Calculated properties

Formula  Symmetry  Case  Functional  Remark  Result
GaN(1-100) with an overlayer of SiO2  -  O atom (bonded to 1 Si at 1.61 Å and 1 Ga at 1.78 Å with an angle of 140°; 2.9 Å from the defect's centre; 1.2 Å into the amorphous SiO2 from the interface) at an N vacancy (charge +1; 0.6 Å into the GaN from the interface) in a stack  r²SCAN ΔSCF on HSE06 geometries  atoms' shifts narrowly missed their lab check; one small model of the interface; atoms move off their sites  change in the same atom's O 1s binding energy on introducing the defect 0.73 eV
amorphous In-Ga-Zn oxide (In:Ga:Zn = 1:2:1)  -  O atom (of a hydroxyl; neighbours Ga at 1.87 Å (which has 4 O), Zn at 2.28 Å (3 O), In at 2.41 Å (6 O); H at 0.973 Å; 0.97 Å from the defect) at interstitial H (charge -1; as a hydroxyl; nearest metals Zn at 2.2 Å, Ga at 2.2 Å, In at 2.7 Å, Zn at 2.8 Å and Ga at 3.1 Å)  HSE06 ΔSCF on r²SCAN geometries  a learned potential made the glass; metals trap two of the electrons, and in HSE06 such forms are almost never as stable as charge +1; without the cell's charged background, about 0.2 eV higher per unit of positive charge  ΔEB(O 1s) with respect to the pristine-film O average 1.24 eV
W(110)/amorphous Al2O3/W(110) with an excess of 6.2 O atoms nm⁻²  -  O atom (bonded to 1 Si at 1.61 Å and 2 Al at 1.83 to 1.97 Å; bonded to the added Si; 3.8 Å into the amorphous Al2O3 from the electrode's outer plane) at Si on Al's site (3.1 Å into the amorphous Al2O3 from the electrode's outer plane) in a stack  LAK ΔSCF on r²SCAN geometries  atoms' shifts narrowly missed their lab check; one small model of the interface; the stack has a lower, rebuilt form; includes a wider rearrangement of the stack  change in the same atom's O 1s binding energy on introducing the defect 0.97 eV
amorphous In-Ga-Zn-O (In:Ga:Zn = 2:1:2)  -  O atom (neighbours Zn at 1.92 Å (which has 4 O), Zn at 1.95 Å (4 O), Zn at 1.96 Å (4 O), In at 2.13 Å (5 O)), defect-free, quenched sample 5  LAK ΔSCF on r²SCAN geometries  not checked against measurements; a learned potential made the glass  ΔEB(O 1s) with respect to the pristine-film O average -0.36 eV
low-density a-InGaZnO4 (ρ = 5.24 g/cm³)  -  O atom (neighbours Ga at 1.83 Å (which has 4 O), In at 2.06 Å (5 O), In at 2.08 Å (6 O); 2.65 Å from the defect) at an O vacancy holding one H (charge -1; as H on metal; the missing O was bonded to 1 In, 1 Ga and 1 Zn; nearest metals Ga at 1.5 Å, Zn at 1.7 Å, In at 2.3 Å, Zn at 3.0 Å and Zn at 3.3 Å)  r²SCAN ΔSCF  not checked against measurements; a learned potential made the glass; it may ionize in a larger cell; metals trap two of the electrons, and in HSE06 such forms are almost never as stable as charge +1; without the cell's charged background, about 0.2 eV higher per unit of positive charge  ΔEB(O 1s) with respect to the pristine-film O average 0.09 eV
amorphous In-Ga oxide (In:Ga = 2:1)  -  O atom (of a hydroxyl; neighbours In at 2.18 Å (which has 5 O), In at 2.18 Å (6 O); H at 0.968 Å; 0.97 Å from the defect) at interstitial H (charge -1; as a hydroxyl; nearest metals In at 2.5 Å, In at 2.6 Å, In at 2.7 Å, Ga at 2.8 Å and Ga at 3.1 Å)  HSE06 ΔSCF on r²SCAN geometries  a learned potential made the glass; metals trap two of the electrons, and in HSE06 such forms are almost never as stable as charge +1; includes a lasting rearrangement of the glass; without the cell's charged background, about 0.2 eV higher per unit of positive charge  ΔEB(O 1s) with respect to the pristine-film O average 1.43 eV
alpha-Al2O3  R-3c  C on O's site next to Hf on Al's site, charge +1, atom: O with 3 Al at 1.81 to 2.12 Å and 1 Hf at 1.97 Å, 2.0 Å from the defect  PBEsol ΔSCF on r²SCAN geometries  such values missed their lab check  O 1s core-level binding energy shift from the defect-free crystal 0.27 eV
a-Al2O3 on a-SiO2  -  O atom (bonded to 3 Al at 1.78 to 1.88 Å; 2.5 Å from the defect's centre; 3.1 Å into the amorphous Al2O3 from the interface) at an O vacancy (charge 0; 3.7 Å into the amorphous Al2O3 from the interface) in a stack  r²SCAN ΔSCF on HSE06 geometries  atoms' shifts narrowly missed their lab check; one small model of the interface  change in the same atom's O 1s binding energy on introducing the defect -0.02 eV
amorphous Ga-Zn oxide (Ga:Zn = 1:1)  -  O atom (neighbours Zn at 1.88 Å (which has 4 O), Zn at 1.96 Å (4 O), Zn at 1.97 Å (4 O), Zn at 2.04 Å (3 O); 3.03 Å from the defect) at interstitial H (charge -1; as H on metal; nearest metals Zn at 1.6 Å, Ga at 2.1 Å, Ga at 2.4 Å, Zn at 3.0 Å and Zn at 3.1 Å)  HSE06 ΔSCF on r²SCAN geometries  not checked against measurements; a learned potential made the glass; usually not the lowest form at this charge; without the cell's charged background, about 0.2 eV higher per unit of positive charge  ΔEB(O 1s) with respect to the pristine-film O average -0.48 eV
amorphous In-Ga-Zn-O (In:Ga:Zn = 4:1:1)  -  O atom (neighbours In at 2.03 Å (which has 4 O), Zn at 2.07 Å (5 O), In at 2.08 Å (5 O); 2.81 Å from the defect) at an O vacancy (charge 0; the missing O was bonded to 4 In; nearest metals In at 2.0 Å, In at 2.1 Å, In at 2.5 Å, In at 2.7 Å and Ga at 3.4 Å)  LAK ΔSCF on r²SCAN geometries  not checked against measurements; a learned potential made the glass  ΔEB(O 1s) with respect to the pristine-film O average 0.13 eV
a-SiO2 on a-InGaZnO4  -  O atom (bonded to 1 Si at 1.59 Å and 1 Zn at 1.88 Å with an angle of 134°; 1.7 Å from the defect's centre; 0.7 Å into the amorphous InGaZnO4 from the interface) at interstitial H (charge +1; 2.5 Å into the amorphous InGaZnO4 from the interface) in a stack  r²SCAN ΔSCF on HSE06 geometries  atoms' shifts narrowly missed their lab check; one small model of the interface  O 1s BE shift (reference: mean peak position inside the amorphous InGaZnO4, defect absent) 0.57 eV
amorphous gallium zinc oxide with an atomic Ga:Zn ratio of 1:2  -  hydroxyl's O at interstitial H (charge +1)  HSE06 ΔSCF on r²SCAN geometries  a learned potential made the glass; without the cell's charged background, about 0.2 eV higher per unit of positive charge; most sites include a lasting rearrangement of the glass  average O 1s chemical shift for oxygen bonded to 3 Zn (9 sites, relative to the mean oxygen binding energy in the defect-free film) 1.47 eV
monoclinic HfO2(010) between W(110) electrodes with 5.6 more O per nm²  -  O atom (bonded to 3 Hf at 2.02 to 2.12 Å; 2.2 Å from the defect's centre; 3.8 Å into the monoclinic HfO2(010) from the electrode's outer plane) at an O vacancy (1.9 Å into the monoclinic HfO2(010) from the electrode's outer plane) in a stack  LAK ΔSCF on r²SCAN geometries  atoms' shifts narrowly missed their lab check; one small model of the interface  change in the same atom's O 1s binding energy on introducing the defect 0.26 eV
HfZrO4  Pc  Sc on Hf's site next to a vacancy of O, polar orthorhombic phase, Hf and Zr in alternate (001) planes, charge +1, on the O site with 2 Hf at 2.04 to 2.13 Å and 1 Zr at 2.17 Å, atom: O with 1 Hf at 2.05 Å, 1 Sc at 2.13 Å and 1 Zr at 2.18 Å, 2.1 Å from the defect  r²SCAN ΔSCF  such values missed their lab check  O 1s BE shift referenced to the same crystallographic site in the pristine host 0.12 eV; O 1s XPS chemical shift vs. the mean of all oxygen sites in the defect-free crystal -0.10 eV; initial-state component of the oxygen 1s XPS chemical shift, referenced to the same crystallographic site in the defect-free host 0.25 eV; final-state relaxation contribution to the O 1s BE shift from the perfect-lattice value at the same site -0.13 eV
Mo(110)/amorphous Al2O3/Mo(110) with an excess of 6.2 O atoms nm⁻²  -  O atom (bonded to 4 Al at 1.79 to 2.27 Å; 3.5 Å from the defect's centre; 3.5 Å into the amorphous Al2O3 from the electrode's outer plane) at N on O's site (1.0 Å outside the electrode's outer plane) in a stack  r²SCAN ΔSCF  atoms' shifts narrowly missed their lab check; one small model of the interface; the stack has a lower, rebuilt form; includes a wider rearrangement of the stack; atoms move off their sites  change in the same atom's O 1s binding energy on introducing the defect -0.26 eV
bare Ta(110)  -  O atom (in CO; bonded to C, and to 3 Ta of the surface) of reacted CO2 (split into CO (on Ta) and O (on Ta)), coverage 0.81 per nm²  PBEsol ΔSCF on r²SCAN+rVV10 geometries  not checked against measurements; other products may be lower  O 1s BE shift (after adding the work function of the surface without adsorbates, reference: O attached to C in CO2 vapor) -4.01 eV
amorphous In-Ga-Zn-O (In:Ga:Zn = 2:3:1)  -  O atom (neighbours Zn at 1.91 Å (which has 3 O), In at 2.09 Å (5 O), In at 2.10 Å (6 O); 3.07 Å from the defect) at an O vacancy with one H 3.0 Å away (charge -1; as H on metal; the missing O was bonded to 2 Ga and 1 Zn; the metals nearest to the vacant site are Zn at 1.8 Å, In at 2.0 Å, In at 2.5 Å, Ga at 3.3 Å and Ga at 3.5 Å)  LAK ΔSCF on r²SCAN geometries  not checked against measurements; a learned potential made the glass; metals trap two of the electrons, and in HSE06 such forms are almost never as stable as charge +1; includes a lasting rearrangement of the glass; without the cell's charged background, about 0.2 eV higher per unit of positive charge  ΔEB(O 1s) with respect to the pristine-film O average -1.15 eV
bare (0001)-oriented titanium surface  -  O atom (in C2H5O; bonded to C, and to 3 Ti of the surface) of reacted EtOH (split into C2H5O (on Ti) and H (on Ti)), coverage 0.84 per nm²  r²SCAN ΔSCF on r²SCAN+rVV10 geometries  not checked against measurements; other products may be lower  core-level O 1s binding-energy shift (relative to O bonded to H and C in gaseous EtOH, after adding the adsorbate-free surface's work function) -1.87 eV; initial-state part of the O 1s shift (relative to O bonded to H and C in gaseous EtOH, after adding the adsorbate-free surface's work function) 2.21 eV; final-state (screening) part of the O 1s shift (relative to O bonded to H and C in gaseous EtOH, after adding the adsorbate-free surface's work function) -4.08 eV
amorphous indium gallium oxide with an atomic In:Ga ratio of 1:1  -  O atom (neighbours Ga at 1.82 Å (which has 5 O), In at 2.19 Å (5 O), In at 2.23 Å (6 O), In at 2.58 Å (7 O); 2.36 Å from the defect) at an O vacancy with one H 2.4 Å away (charge -1; as H on metal; the missing O was bonded to 1 In and 2 Ga; the metals nearest to the vacant site are Ga at 1.3 Å, In at 1.9 Å, Ga at 2.2 Å, Ga at 3.6 Å and In at 3.6 Å)  r²SCAN ΔSCF  not checked against measurements; a learned potential made the glass; metals trap two of the electrons, and in HSE06 such forms are almost never as stable as charge +1; without the cell's charged background, about 0.2 eV higher per unit of positive charge  ΔEB(O 1s) with respect to the pristine-film O average -0.74 eV
HfO2/SiO2 on Si(001)  -  O atom (bonded to 3 Hf at 2.04 to 2.16 Å; 2.2 Å from the defect's centre; 4.5 Å into the amorphous HfO2 from the SiO2/HfO2 interface nearest the channel's lower face) at an O vacancy (charge 0; 4.5 Å into the amorphous HfO2 from the SiO2/HfO2 interface nearest the channel's upper face) in a stack  PBEsol ΔSCF on HSE06 geometries  atoms' shifts narrowly missed their lab check; one small model of the interface; without the defect, a final state kept from drawing electrons into an empty level; a final state kept from drawing electrons into an empty level  change in the same atom's O 1s binding energy on introducing the defect -0.11 eV; O 1s binding-energy shift excluding final-state screening, vs. the same atom with no defect -0.02 eV; final-state component of the O 1s CLS vs. the same atom in the defect-free cell -0.09 eV
Ge(100)-2×1 surface saturated with H–Ge–Ge–OH dimers, all oriented the same way within a row  -  O atom (in HO4Ru; bonded to Ru, and to Ge of the surface) of reacted RuO4 (turned into HO4Ru (with H from the slab, on Ge)), coverage 0.78 per nm²  PBEsol ΔSCF on r²SCAN+rVV10 geometries  not checked against measurements; other products may be lower  O 1s core-level shift (CLS) from the line of O bound to Ru in gas-phase RuO4 -4.63 eV
diamond(100)-(2×1), with one H on each dimer atom  -  O atom (in OH; bonded to H, and to C of the surface) of reacted atomic O (turned into OH (with H from the slab, on C)), coverage 0.99 per nm²  HSE06 ΔSCF on r²SCAN+rVV10 geometries  not checked against measurements; other products may be lower  O 1s binding energy shift relative to O bonded to 2 H in gas-phase H2O -3.24 eV
Al2O3 on (0001)-oriented SiC (4H polytype)  -  O atom (bonded to 1 C at 1.45 Å and 1 Al at 1.76 Å with an angle of 138°; 2.4 Å from the defect's centre; 0.6 Å into the amorphous Al2O3 from the interface at the C face (000-1) of 4H-SiC) at an O vacancy (charge 0; 1.8 Å into the amorphous Al2O3 from the interface at the C face (000-1) of 4H-SiC) in a stack  HSE06 ΔSCF  atoms' shifts narrowly missed their lab check; one small model of the interface  change in the same atom's O 1s binding energy on introducing the defect 0.21 eV
rhombohedral perovskite lanthanum aluminium oxide  -  hafnium substituting for aluminum (HfAl), charge +1, atom: O with 1 Al at 1.85 Å, 1 Hf at 2.02 Å and 4 La at 2.53 to 3.01 Å, 2.0 Å from the defect  PBEsol ΔSCF on r²SCAN geometries  such values missed their lab check  O 1s core-level binding energy shift from the defect-free crystal 0.38 eV